Simulation summary

When a free-standing (211) slab of antipolar orthorhombic (Pbca) Hf0.5Zr0.5O2 with 5 cation layers (indexed on a 10.0 × 5.2 × 5.1 Å cell, Hf and Zr in alternate planes, at +3% biaxial strain, bare) is calculated with PBEsol on r2SCAN+rVV10 geometries (remark: not checked against measurements; it may have no barrier to the lower form; only metastable), the surface energy per unit area (mean of both faces, relative to the equally strained crystal) is 1.27 J m-2, the total energy minus that of the strain-free bulk P21/c structure is 493.7 meV per cation and the absolute electrostatic potential energy difference between the vacuum regions on either side of the slab is 0.07 eV.